| crystal | symmetry | method | incompressibility [GPa] |
|---|---|---|---|
| MnTiS2 | #187 | r2SCAN | 97 |
| Rb2SnTe4 | P21/c | r2SCAN+rVV10 | 12 |